Q: What does GGA-PBEsol give for the band of the rock of CH3 bonded to C (mixed with the N-C stretch of CH2 bonded to C and N; C-C stretch of CH3 bonded to C; the 2nd highest in wavenumber of 3 such; one mode per cell) at the reacting site before the step O-H* + O-Hf(NEtMe)3* → (O)2Hf(NEtMe)2* + HNEtMe (earlier: Hf(NEtMe)4 binds at O-H and loses NEtMe as HNEtMe) on amorphous SiO2 with a surface OH density of 4.1 nm⁻² (in-plane cell area of 1.5 nm²) (remark: not checked against measurements; one small patch, and a learned potential made the glass; rough, from few k-points)?
A: The IR band intensity per simulation cell (sum over both field directions parallel to the surface) is 46 km/mol.

Task: estimate the r²SCAN-D4//ωB97X-D3(BJ) result for the gas-phase dissociative electron attachment e⁻ + P(NEt2)2(OH) → P(NEt2)(OH)⁻ + NEt2 (remark: not checked against measurements).
Answer: minimum energy thermochemically required for the reaction at 0 K 2.26 eV

Q: What does HSE06 on r²SCAN geometries give for an O atom (bonded to 1 In and 3 Zn; 3.31 Å from the defect) at an O vacancy (charge +2; the missing O was bonded to 2 In and 1 Zn; nearest metals Zn at 2.3 Å, In at 2.3 Å, In at 2.8 Å, In at 3.1 Å and In at 3.2 Å) in a-InGaZnO (In:Ga:Zn = 2:1:3) (remark: such values missed their lab check; a learned potential made the glass)?
A: The electric quadrupole coupling constant C_Q of the O-17 nucleus is -1.69 MHz.

Task: estimate the HSE06 on r²SCAN geometries result for a Zn atom (neighbours O at 1.95, 1.98 and 1.99 Å; H at 1.67 Å; nearest metal Zn at 3.00 Å; 1.67 Å from the defect) at an O vacancy holding one H (charge +1; as H on metal; the missing O was bonded to 1 In and 3 Zn; nearest metals Zn at 1.9 Å, Zn at 2.0 Å, In at 2.3 Å, Zn at 2.6 Å and Zn at 3.4 Å) in amorphous indium zinc oxide with an atomic In:Zn ratio of 1:2 (remark: such values missed their lab check; a learned potential made the glass).
Answer: ⁶⁷Zn quadrupole coupling C_Q (eQV_zz/h) -7.9 MHz and quadrupole asymmetry parameter η 0.44

Task: estimate the r²SCAN on HSE06 geometries result for a pair made of hafnium at the silicon position and a nitrogen vacancy defect in β-silicon nitride (charge 0, spin 1/2, on the N site with 3 Si at a mean 1.73 Å, about Cs symmetry, nucleus: N with 3 Si at 1.73 to 1.74 Å, 5.29 Å from the atom with the most spin, mean of 2 alike) (remark: in a test radical the isotropic part was over 25% off the all-electron value).
Answer: ¹⁴N isotropic hyperfine coupling constant 1.82 MHz and ¹⁴N anisotropic hyperfine constant b (A∥ = a + 2b) 0.18 MHz

Task: estimate the rev-vdW-DF2 result for the band of the bend of SH bonded to Zn (one mode per cell) at the reacting site before the step S-H* + MoO2Cl2 → S-MoO2Cl* + HCl on zinc-blende ZnS(110) slab bearing two intact H2S, one SH and one H for every three surface Zn atoms (in-plane cell area of 1.2 nm²) (remark: not checked against measurements).
Answer: surface-normal component of the infrared intensity per cell 3.0 km/mol

Q: What does r²SCAN on HSE06 geometries give for Al on Si's site next to vanadium (V, which isn't a vacancy) on Si's site in 4H-SiC (P63mc) (4H polytype, charge -1, spin 1/2, on the hexagonal site of Si and the quasi-cubic site of Si, about Cs symmetry, nucleus: Si with 4 C at 1.84 to 1.90 Å, 3.11 Å from the atom with the most spin, mean of 2 alike) (remark: the isotropic part lacks core polarization)?
A: The ²⁹Si a_iso is -32.9 MHz and the silicon-29 dipolar hyperfine coupling constant (A∥ − A_iso)/2 is -1.69 MHz.

Q: What does r²SCAN+rVV10 give for the reaction CH3* + H* → CH4(g) (recombinative desorption) at the two atoms of the upper terrace's last dimer (Si-CH3 and Si-H) on otherwise H-terminated Si(001)-(2×1) with rebonded SB steps (A = 4.73 nm² per surface cell) (remark: a bare dimer is flat rather than buckled in some state)?
A: The change in activation barrier due to zero-point energy is -0.09 eV and the ZPE correction to the reaction energy, with separated products as the final state is 0.00 eV.